Zr2Ni2Sn (P4/mbm) by hybrid DFT (HSE06) (remark: not checked against measurements; the lattice has imaginary phonons at 295 K in one or more functionals) => Fermi surface area summed over both spins 17.0 Å⁻², mean Fermi velocity 5.60 ×10⁵ m/s, density of states at the Fermi level 0.339 states/(eV atom)
orthorhombic AlMgSi (Pnma, no. 62) by r2SCAN+SOC (remark: not checked against measurements) => Fermi surface area summed over both spins 20.6 Å⁻², mean Fermi velocity 9.85 ×10⁵ m/s, density of states at the Fermi level 0.250 states/(eV atom)
W5Si3 (I4/mcm) by DFT (PBEsol) (remark: not checked against measurements) => Fermi surface area summed over both spins 20.2 Å⁻², mean Fermi velocity 4.05 ×10⁵ m/s, density of states at the Fermi level 0.496 states/(eV atom)
tetragonal Cu2CaSi2 (I4/mmm, no. 139) by r2SCAN+SOC (remark: not checked against measurements) => Fermi surface area summed over both spins 24.8 Å⁻², mean Fermi velocity 8.80 ×10⁵ m/s, density of states at the Fermi level 0.287 states/(eV atom)